DFT results

With r²SCANh, we obtain for silicon monoselenide in Cmc2_1, orthorhombic a calculated band gap of 1.0 eV.

With r2SCAN meta-GGA, we obtain for TaNb2Au in Cmmm, orthorhombic a shear modulus of elasticity of 58 GPa and an elastic modulus (E) of 158 GPa.

Calculations on the (103) surface of MoSi2-type Hf2Cu in I4/mmm with r2SCAN meta-GGA yield an E_vac − E_F of 4.1 eV.

With r²SCAN+rVV10, we obtain for MgAgBi in F-43m, cubic a density ρ of 7.73 g/cm^3, an E_hull (compound itself excluded from the hull) of 43 meV per atom, a crystal binding energy relative to isolated atoms of 2.64 eV atom⁻¹ and a density of states at the Fermi energy of 0.17 per eV per atom.